Simulation summary

Q: What does ωB97M-V//ωB97X-D3(BJ) give for gaseous HfOCl (name: chlorooxohafnium)?
A: The ΔE_relax (cation, neutral geometry → cation geometry) is -0.13 eV and the E(anion, optimized) − E(anion, neutral geometry) is -0.06 eV.

Task: estimate the HSE06-D3//r²SCAN+rVV10 result for H2S adsorbed on GaN(0001) with OH on 3/4 of the top Ga atoms and H2O on the remaining 1/4 (non-dissociative adsorption, θ = 0.95 nm⁻²) (remark: not checked against measurements; the slab has an unscreened polarization field; the surface is metastable, as it has a lower form).
Answer: E_slab+ads − E_slab − E_ads,free -0.41 eV

Task: estimate the r2SCAN result for the H(i)-Cl(C) complex in 4H-SiC (4H polytype, charge +2, on the C site with 4 Si at 1.89 Å, atom: C with 4 Si at 1.83 to 1.90 Å, 3.2 Å from the defect).
Answer: QTAIM atomic charge of C in the ground state -2.72 e and Bader charge difference Δq of C (defective minus pristine crystal) 0.01 e

Task: estimate the rev-vdW-DF2//r²SCAN+rVV10 result for the removal of one surface atom as AlF3(g) on AlN(10-10), with one F on each top Al and one H on each top N, after adsorbing 6.5 HF per nm² (lateral cell area of 0.93 nm²) (remark: not checked against measurements; a rebuilt layer, which a real surface needn't reach; an upper bound).
Answer: minimum removal energy over the sites sampled, any ligands coming from the surface 2.90 eV

Task: estimate the B3LYP-D4/C-PCM with 12 explicit outer waters result for [Ru(NH3)3(H2O)3]³⁺ in aqueous solution (octahedrally coordinated, doublet spin state).
Answer: avg. d(Ru–NH3) 2.086 Å, mean Ru–O(water) bond distance 2.086 Å, number of H-bonds donated by the solute to the outer waters 12 and number of hydrogen bonds accepted from outer-sphere water molecules 0.00

Task: estimate the HSE06 ΔSCF on r²SCAN+rVV10 geometries result for a Cl atom (in Cl3Hf; bonded to Hf, and to Zr of the surface) of the adsorbed product of the step O-H* + HfCl4 → O-HfCl3* + HCl on monoclinic ZrO2(-111) hydroxylated to 4.5 bridged OH groups/nm² (adsorbate coverage of 0.75 per nm²) (remark: not checked against measurements; the product may have lower forms).
Answer: Cl 2p3/2 core-level shift (CLS) from the line of Cl bound to Hf in gas-phase HfCl4 -3.16 eV

Q: What does transition-state theory on r²SCAN+rVV10 give for the reaction O-H* + MoCl5 → O-MoCl4* + HCl at a full inhibitor layer of butylphosphonic acid (bound by BuPO3H2 + OH* → PC4H10O3* + H2O; 1.4 per nm²) on model native oxide of W: a-WO3, 4.1 OH nm⁻² (surface cell area 1.46 nm², p = 10 Pa) (remark: not checked against measurements; from a constrained structure, not a true saddle; one patch of a glass that a learned potential made; the products lie above the transition state; with estimated vibrations)?
A: The log10(A / s⁻¹) for the reaction from the adsorbed state at 400 °C is 13.2 and the log10 of the surface reaction rate constant relative to the adsorbed state, k in s⁻¹, T = 400 °C is 5.2.

Task: estimate the scalar-relativistic PBE0 result for the Te–Pt pair (neutral atoms, isolated) (lowest-energy state found, with respect to the isolated atoms) (remark: not checked against measurements).
Answer: E_int at R = 0.4 Å 8694.9 eV, E_int at R = 0.45 Å 6054.8 eV, E_int at R = 0.5 Å 4367.6 eV, E_int at R = 0.6 Å 2439.9 eV, E_int at R = 0.7 Å 1407.8 eV and E_int at R = 0.8 Å 835.2 eV